We ran LDA on Ga<sub>8</sub>Cu<sub>3</sub>Ge<sub>4</sub> (space group No. 5) (remark: doubtful: it includes the strain energy of another functional's geometry) and found that its mixing enthalpy with respect to P3121 CuGe<sub>4</sub> and P3121 CuGa<sub>4</sub> is -31.22 meV per atom.